With r²SCAN, we obtain for Au_i in amorphous Cu$_{50}$Zr$_{50}$ (atom relaxed after insertion at the largest voids, unweighted mean over sites) (remark: not checked against measurements; a learned potential made the glass) a solution energy (against bulk Au) of -0.74 eV.
Calculations on Ca on Mo's site in Mo2C in Pbcn with PBEsol on r2SCAN geometries (remark: not checked against measurements) yield a solution energy (against bulk Ca and bulk Mo) of 1.84 eV.
Calculations on substitutional vanadium on the aluminum site in cubic platinum dialuminide in Fm$\bar{3}$m, No. 225 with PBEsol on r2SCAN geometries (remark: not checked against measurements) yield a solution energy (against bulk V and bulk Al) of 1.67 eV.
Calculations on Mn$_\text{N}$ in tetragonal Nb$_4$N$_3$ (niobium nitride) in I4/mmm, No. 139 (most stable of the symmetry-inequivalent sites, chemical-potential limits from the pure elements or the onset of spontaneous vacancies, other compounds neglected) with r²SCAN (remark: not checked against measurements) yield a solution energy (Nb-rich, Mn from bulk Mn) of 4.07 eV and a solution energy (N-rich, Mn from bulk Mn) of 6.24 eV.
Calculations on one Ar atom in glassy Y$_2$O$_3$ (deepest energy well in a single cell, centered 1.84 Å from the closest atom of the undisturbed matrix, with a closest contact of 2.61 Å between Ar and O) with rev-vdW-DF2 on r2SCAN+rVV10 geometries (remark: not checked against measurements; a learned potential made the glass; bonds of the glass change) yield a solution energy (from the free gas, negative if bound) of 1.20 eV.
With r²SCAN, we obtain for Ni$_\text{Os}$ in hexagonal osmium in P6$_3$/mmc, No. 194 (remark: not checked against measurements) a solution energy (against bulk Ni) of 0.74 eV.
Calculations on an extra Zn atom in amorphous Si2N2O (charge +2, Fermi level at mid-gap, mean over cells' lowest sites) with HSE06 on r2SCAN geometries (remark: not checked against measurements; a learned potential made the glass; the guest binds to a flaw of the glass in some cells) yield a solution energy (against a free Zn atom) of 0.84 eV.
With r2SCAN+rVV10 on rescaled r2SCAN geometries, we obtain for N trapped at a vacancy of Si in TiSi2 in Cmcm (the lowest of the inequivalent Si sites, N next to 3 Si and 2 Ti, including the vacancy's formation, N taken from NH3 with release of H2, removed Si referred to the pure element) (remark: not checked against measurements) a solution energy (without zero-point energy) of 2.23 eV and a solution energy (with zero-point energy from r2SCAN) of 1.81 eV.
Calculations on Mg_i in amorphous Si$_4$O$_5$N$_2$ (total cell charge 0, mean over cells of the lowest-energy site) with PBEsol on r2SCAN geometries (remark: not checked against measurements; a learned potential made the glass) yield a solution energy (against bulk Mg) of -0.56 eV and a solution energy (against a free Mg atom) of -2.28 eV.
With PBEsol on r2SCAN geometries, we obtain for Li$_\text{Ti}$ in hexagonal titanium diboride in P6/mmm, No. 191 (remark: not checked against measurements; may not be converged with the cell's size) a solution energy (against bulk Li and bulk Ti) of 3.38 eV.
With PBEsol on r2SCAN geometries, we obtain for Ge$_\text{Zr}$ in orthorhombic zirconium disilicide in Cmcm, No. 63 (rich limits from the elemental reference phases or the onset of spontaneous vacancy formation, neglecting secondary compound phases) (remark: not checked against measurements) a solution energy (Zr-rich, Ge from bulk Ge) of 4.34 eV and a solution energy (Si-rich, Ge from bulk Ge) of 2.06 eV.
Calculations on one C atom captured by the Al monovacancy in tetragonal TiAlN$_2$ (titanium aluminum nitride) in I4$_1$/amd, No. 141 (C with 1 N in its first shell, host N relaxed away from lattice positions, Al vacancy formation included, chemical potentials from diamond and elemental Al) with r2SCAN+rVV10 on rescaled r2SCAN geometries (remark: not checked against measurements; a site further from the vacancy may bind it more) yield a solution energy (without zero-point energy) of 5.88 eV.